DFT results

VASP (HSE06 single points, Freysoldt) predicts that an isolated Ta impurity in HfO2 at Δμ(O) = −4 eV has a depth of the first electron of 1.18 eV, an optical depth of the first electron of 1.81 eV and a binding energy of 0.000 eV.